{"compound": "Ta impurity in a Σ3 [1-10](112) symmetric tilt boundary of FCC Cu", "system": "with 1.6 solute atoms per square nanometre", "method": "r²SCAN", "remark": "this method missed its lab check", "segregation energy from its most stable site in bulk Cu (negative if bound) (most stable site) [eV]": -0.29}